Simulation summary

Task: estimate the r2SCAN on r2SCAN+rVV10 geometries result for a surface Zn atom (bonded to 3 O, and to Cl of the adsorbate; 1.7 Å below the adsorbate-free surface's top heavy atom) beside intact adsorbed InCl3 on pristine surface of amorphous InGaZnO₄ (coverage 0.86 per nm²) (remark: one small patch, and a learned potential made the glass).
Answer: Bader charge of Zn (ground state) 1.25 e and Bader charge of Zn (with the core hole, counting its charge) 1.83 e

Task: estimate the DFT-r2SCAN result for the (F_O + N_O) complex in wurtzite zinc oxide (charge 0).
Answer: Bader charge of Zn (one atom 1.3 Å from the defect's centre) 1.18 e, Bader charge of Zn (one atom 2.2 Å from the defect's centre) 1.28 e, Bader charge of Zn (mean over 2 atoms 2.6 Å from the defect's centre) 1.21 e, Bader charge of O (mean over 2 atoms 2.8 Å from the defect's centre) -1.27 e, Bader charge of Zn (mean over 2 atoms 3.3 Å from the defect's centre) 1.28 e and Bader charge of Zn (one atom 3.4 Å from the defect's centre) 1.20 e